1. TlTaBr5Cl3 (space group P1): HSE06 calculated band gap 2.71 eV
2. yavapaiite-type BaGe(PO4)2 (space group C2/m): DD-r2SCANH with spin-orbit coupling calculated band gap 8.78 eV
3. trigonal ZrTi3Sn2C2 (space group P3m1): r2SCAN calculated band gap 0.00 eV
4. cubic HfMo2O8 (space group P213): HSE06 calculated band gap 5.00 eV